Simulation summary

At the PBEsol level, neutral O at an interstitial site in sodium zirconium titanium fluoride NaZr2TiF11 in C2/m (supercell size: 30 atoms, reference: pure elements) shows a formation energy of -5.14 eV.
At the PBEsol level, a neutral O interstitial in Y5InGa2 in I4/mcm (32-atom cell, from the pure elements) (remark: doubtful: it relaxed to a cell whose proportions differ from the given one's by over 8%) shows a formation energy of -6.22 eV.